Simulation summary

Formula & Symmetry & Case & Method & Remark & Result & expt. \\
\hline
ZrTe$_2$ & R-3m & nanosheet, 4-layer stack & HSEsol+SOC & - & mean density of states in a window of roughly ±0.2 eV centred on E$_F$ 0.180 states/eV per atom & - \\
Sr3Cu4Al2 & C2/m & - & PET-OMat-S (machine-learned potential) & - & K$_0$ 41 GPa & - \\
BaIrP & Cmce & (001) surface, 3.8 Å film & DFT-PBEsol & - & CBM depth below vacuum 3.77 eV & - \\
CuIrS2 & C2/m & (100) surface, 5.8 Å film & DFT-r2SCAN & doubtful: the cells may differ in a second way, such as a distortion that only some of them made, so their differences needn't come from the stated change & computed band gap E$_g$ 0.70 eV & - \\
CsRbV2N4 & F-43m & - & DFT-HSE06 & doubtful & direction-averaged hole mass m$_h$ (harmonic mean) 0.288 m0 & - \\
RuIn$_2$ & P4/mmm & neutral ruthenium-on-indium antisite, 24-atom simulation cell & DFT-PBEsol & - & mean density of states in a window of roughly ±0.4 eV centred on E$_F$ 0.625 states/eV per atom & - \\
HfTiAuN(001) slab & Cmcm & 8.6 Å thick & rev-vdW-DF2 & - & mean density of states in a window of roughly ±0.2 eV centred on E$_F$ 0.558 states/eV per atom & - \\
β-ZnMoO$_4$ & - & selenium-on-oxygen substitution (3-fold site), substitution level 1/32 & rMS-RPBEl & - & computed max. energy gap near E$_F$ 1.239 eV; computed electronic gap between occupied and empty levels 1.239 eV & undoped ZnMoO4 (wolframite, P2/c): band gap = 3.22 eV \\
Ta$_3$AlC$_2$ MAX phase & - & molybdenum-on-tantalum substitution (3-fold site), substitution level 1/24 & r²SCAN+SOC & doubtful: it includes the strain energy of another functional's geometry & substitution energy 0.94 eV & - \\
TiRu3Al2 & P4/mmm & - & DFT-r2SCAN & - & computed band gap E$_g$ 0.00 eV & - \\
NaAgAl$_2$Se$_4$ & I-4 & - & DFT-HSE06 & - & electron effective mass 0.20 m0 & - \\
Mg$_3$In$_2$O$_6$ & R3m & zinc-on-indium substitution (5-fold site), substitution level 1/6 & r²SCAN+rVV10 & - & net μ$_{spin}$ per cell 1 μ_B; max. atomic spin moment m$_s$ 0.651 μ_B & - \\